Computed values

DFT-r2SCAN gives F-43m GaSb containing 5.5×10²⁰ cm⁻³ of Sn_Sb defects (3.12% of Sb sites) (periodic doping, neutral charge state, lattice vectors held at pristine r2SCAN+rVV10 values, SOC off) (remark: the same calculation in HSE06 missed its lab check) a rise of the absorption edge of 0.458 eV, an optical effective mass of the holes of 0.318 m_e and a unscreened plasma energy of 1.54 eV.
HSE06 on r2SCAN geometries gives F-43m InSb containing 4.5×10²⁰ cm⁻³ of Si_Sb defects (3.12% of Sb sites) (periodic doping, neutral charge state, lattice vectors held at pristine r2SCAN+rVV10 values, SOC off) (remark: this method missed its lab check) a rise of the absorption edge (undoped host with as many holes in rigid bands) of 0.402 eV, an optical effective mass (undoped host with as many holes in rigid bands) of 0.370 m_e and a unscreened plasma energy (undoped host with as many holes in rigid bands) of 1.30 eV.